monoclinic In$_2$HfSiO$_7$ [Cm] by DFT (PBEsol) → volume per atom 13.5 A^3/atom